DFT results

zinc-blende BP in F-43m, interstitial Cr / DD-RSH-CAM (remark: a lower state may be missing; less sure for a partly filled d or f shell; this method missed its lab check) / (0/+) charge transition level above the VBM: 1.40 eV / (0/+) charge transition level below the CBM: 0.55 eV
zinc-blende gallium phosphide, oxygen incorporated on the phosphorus sublattice (O_P), net spin 0 μB at charge +1 and 1 μB at charge 0 / r²SCAN (remark: this level is far from its measurements; this method missed its lab check) / (0/+) charge transition level above the VBM: 1.05 eV / (0/+) charge transition level below the CBM: 0.80 eV [lab value: GaP (F-43m): defect level above the valence band 1.4515 eV (single crystal, for O, donor, zero-phonon photoneutralization threshold, near liquid He temperature, photoluminescence excitation), defect level below the conduction band 0.898 eV (for O, donor, optical techniques)]
zinc-blende Ge0.5Si0.5 in F-43m, no. 216, sodium incorporated on the germanium sublattice (Na_Ge) / r2SCAN with HSE06 band edges (remark: not converged with the cell's size) / (2-/-) charge transition level above the VBM: 0.78 eV / (2-/-) charge transition level below the CBM: 0.31 eV
Ni substitutional at the W site of freestanding single-layer 2H-WSe2 / r2SCAN+rVV10 (remark: such values missed their lab check) / (0/+) charge transition level above the VBM: 0.08 eV / (0/+) charge transition level below the CBM: 1.62 eV / Fermi-level position of the +1/0 charge-state transition, with the vacuum level as zero: -5.26 eV / (-/0) charge transition level above the VBM: 1.12 eV / (-/0) charge transition level below the CBM: 0.59 eV / Fermi-level position of the 0/-1 charge-state transition, with the vacuum level as zero: -4.23 eV
Pb2ZrTiO6 in R3m, Al on Ti's site / r2SCAN with HSE06 band edges + a polaron self-interaction correction (remark: the host's gap is unsure; this method missed its lab check) / (-/0) charge transition level above the VBM: 0.24 eV / (-/0) charge transition level below the CBM: 3.64 eV
diamond-cubic germanium, substitutional chromium (Cr_Ge), in its lowest form at each charge / r²SCAN (remark: one charge would lose its carrier to a band) / (2-/-) charge transition level above the VBM: 0.68 eV / pressure derivative of the (-1/-2) level position above the valence-band maximum: 27 meV/GPa / pressure coefficient of E_C − ε(-1/-2): 20 meV/GPa [lab value: Ge (Fd-3m): defect level above the valence band 0.095 eV (single crystal, for Cr, substitutional, acceptor, -/2-, Poole-Frenkel corrected, DLTS)]
isolated aluminum adatom on an unsupported 2H-MoSe2 monolayer / r2SCAN+rVV10+SOC (remark: depends on the cell's size; a carrier spreads over the cell; such values missed their lab check) / (0/+) charge transition level above the VBM: 1.07 eV / (0/+) charge transition level below the CBM: 0.39 eV / Fermi-level position of the +1/0 charge-state transition, with the vacuum level as zero: -4.41 eV
Bi on O's site in free-standing monolayer BiOCl / dielectric-dependent range-separated hybrid r2SCAN (remark: the same atoms are lower as another defect; such values missed their lab check) / (-/+) charge transition level above the VBM: 2.87 eV / (-/+) charge transition level below the CBM: 2.06 eV / Fermi-level position of the +1/-1 charge-state transition, with the vacuum level as zero: -5.93 eV